Computed values

## Ca3LaAs3 (P213)
r2SCAN+rVV10 results
average volume of calcium atoms by Bader partitioning: 14.6 Å^3
average volume of lanthanum atoms by Bader partitioning: 23.2 Å^3
average volume of arsenic atoms by Bader partitioning: 38.5 Å^3

## intermetallic La3Mg2Au3Al (Amm2)
r2SCAN results
unscreened Drude plasma frequency ħω_p: 3.18 eV
lowest principal unscreened plasma frequency: 2.41 eV
energy of the lowest-lying plasmon: 11.56 eV
plasmonic quality factor −ε_1/ε_2 at 633 nm: 0.31
absorptance averaged over the solar spectrum in the opaque limit: 39 %
T_vis of a 10 nm film: 27 %

## Tl2MnPa2S6 (C2/m)
r2SCAN+rVV10 results
formation energy per atom: -1.31 eV/atom

## Ba2CaAlGe2 (Ibam)
r2SCAN results
barium 5p occupation number per atom: 6.0
barium 5p band centre (filled states only, Fermi level at zero): -14.50 eV
aluminum 3p occupation number per atom: 2.1
aluminum 3p band centre (filled states only, Fermi level at zero): -4.29 eV
germanium 4s occupation number per atom: 1.6
germanium 4s band centre (filled states only, Fermi level at zero): -8.33 eV